crystal, symmetry, system, theory, calculated E_g (direct) [eV]
rhombohedral Tl2Ga2Se3Te, #160, "biaxial ε_∥ = +0.8%, (0001) plane", PBE0+SOC, 0.865
rhombohedral Ga2Al3P2Sb3, #160, at 1.5 GPa, optB88-vdW, 0.305